- MnPSe3 (space group C2/m): rev-vdW-DF2 mean first-shell distance at the Se site 2.226 Å
- AuAsP2Se7 (space group C2): PBEsol mean first-shell distance at the Se site 2.242 Å
- NbVSe5 (space group Cm): PBEsol mean first-shell distance at the Se site 2.466 Å
- PtSbSe3 (space group C2/m): rev-vdW-DF2 mean first-shell distance at the Se site 2.790 Å
- InAl2GaSe6 (space group Cm): PBE mean first-shell distance at the Se site 2.465 Å
- HfZr3Se8 (space group Pm): PBEsol mean first-shell distance at the Se site 2.739 Å
- GeCSe4 (space group C2): PBE mean first-shell distance at the Se site 2.152 Å